When ZnY6Si2 (Immm) is calculated with DFT-r2SCAN, the unscreened plasma frequency is 1.31 eV, the v_F,rms is 1.85 ×10⁵ m/s, the bulk resistivity × electron mean free path is 56.9 ×10⁻¹⁶ Ω m², the smallest intraband plasma frequency is 1.15 eV, the ω_p,max is 1.39 eV and the product of bulk resistivity and mean free path (ρ_0λ) along the optimal axis is 49.6 ×10⁻¹⁶ Ω m².
We ran DFT-r2SCAN on Ga4AuPtY2 (Amm2) and found that its unscreened plasma frequency is 3.52 eV, its v_F,rms is 6.09 ×10⁵ m/s, its bulk resistivity × electron mean free path is 26.0 ×10⁻¹⁶ Ω m², its smallest intraband plasma frequency is 2.76 eV, its ω_p,max is 4.06 eV and its product of bulk resistivity and mean free path (ρ_0λ) along the optimal axis is 18.9 ×10⁻¹⁶ Ω m².
When RhZr4 (I4/m) is calculated with DFT-r2SCAN, the unscreened plasma frequency is 4.22 eV, the v_F,rms is 3.78 ×10⁵ m/s, the bulk resistivity × electron mean free path is 11.1 ×10⁻¹⁶ Ω m², the smallest intraband plasma frequency is 3.72 eV, the ω_p,max is 5.08 eV and the product of bulk resistivity and mean free path (ρ_0λ) along the optimal axis is 7.68 ×10⁻¹⁶ Ω m².
We ran DFT-r2SCAN on Nb2MnRh9 (P4/mmm) and found that its unscreened plasma frequency is 4.89 eV, its v_F,rms is 4.17 ×10⁵ m/s, its bulk resistivity × electron mean free path is 9.58 ×10⁻¹⁶ Ω m², its smallest intraband plasma frequency is 4.13 eV, its ω_p,max is 5.22 eV and its product of bulk resistivity and mean free path (ρ_0λ) along the optimal axis is 8.38 ×10⁻¹⁶ Ω m².
When PdSrN (P4_2/mmc) is calculated with DFT-r2SCAN, the unscreened plasma frequency is 4.17 eV, the v_F,rms is 5.61 ×10⁵ m/s, the bulk resistivity × electron mean free path is 15.9 ×10⁻¹⁶ Ω m², the smallest intraband plasma frequency is 0.57 eV, the ω_p,max is 5.09 eV and the product of bulk resistivity and mean free path (ρ_0λ) along the optimal axis is 10.7 ×10⁻¹⁶ Ω m².
When millerite (NiS) (R3m) is calculated with DFT-r2SCAN, the unscreened plasma frequency is 3.02 eV, the v_F,rms is 3.52 ×10⁵ m/s, the bulk resistivity × electron mean free path is 20.4 ×10⁻¹⁶ Ω m², the smallest intraband plasma frequency is 1.34 eV, the ω_p,max is 4.88 eV and the product of bulk resistivity and mean free path (ρ_0λ) along the optimal axis is 8.18 ×10⁻¹⁶ Ω m².
When CoMgLa4 (F-43m) is calculated with DFT-r2SCAN, the unscreened plasma frequency is 1.36 eV, the v_F,rms is 1.50 ×10⁵ m/s and the bulk resistivity × electron mean free path is 42.5 ×10⁻¹⁶ Ω m².
We ran DFT-r2SCAN on Sn3Ga3Au4 (P3m1) and found that its unscreened plasma frequency is 5.67 eV, its v_F,rms is 8.79 ×10⁵ m/s, its bulk resistivity × electron mean free path is 14.7 ×10⁻¹⁶ Ω m², its smallest intraband plasma frequency is 4.87 eV, its ω_p,max is 6.03 eV and its product of bulk resistivity and mean free path (ρ_0λ) along the optimal axis is 12.8 ×10⁻¹⁶ Ω m².
When SnAlAu4Li2 (R-3m) is calculated with DFT-r2SCAN, the unscreened plasma frequency is 7.15 eV, the v_F,rms is 11.3 ×10⁵ m/s, the bulk resistivity × electron mean free path is 11.2 ×10⁻¹⁶ Ω m², the smallest intraband plasma frequency is 6.96 eV, the ω_p,max is 7.24 eV and the product of bulk resistivity and mean free path (ρ_0λ) along the optimal axis is 10.9 ×10⁻¹⁶ Ω m².
When In2Ca8Si (Immm) is calculated with DFT-r2SCAN, the unscreened plasma frequency is 1.60 eV, the v_F,rms is 3.19 ×10⁵ m/s, the bulk resistivity × electron mean free path is 64.8 ×10⁻¹⁶ Ω m², the smallest intraband plasma frequency is 1.30 eV, the ω_p,max is 1.85 eV and the product of bulk resistivity and mean free path (ρ_0λ) along the optimal axis is 49.1 ×10⁻¹⁶ Ω m².
We ran DFT-r2SCAN on NbTa2Sb (P4_2/mmc) and found that its unscreened plasma frequency is 2.46 eV, its v_F,rms is 3.78 ×10⁵ m/s, its bulk resistivity × electron mean free path is 32.1 ×10⁻¹⁶ Ω m², its smallest intraband plasma frequency is 2.45 eV, its ω_p,max is 2.47 eV and its product of bulk resistivity and mean free path (ρ_0λ) along the optimal axis is 31.1 ×10⁻¹⁶ Ω m².
When MgAg2Ga (P4/mmm) is calculated with DFT-r2SCAN, the unscreened plasma frequency is 8.43 eV, the v_F,rms is 12.9 ×10⁵ m/s, the bulk resistivity × electron mean free path is 9.13 ×10⁻¹⁶ Ω m², the smallest intraband plasma frequency is 8.16 eV, the ω_p,max is 8.96 eV and the product of bulk resistivity and mean free path (ρ_0λ) along the optimal axis is 8.40 ×10⁻¹⁶ Ω m².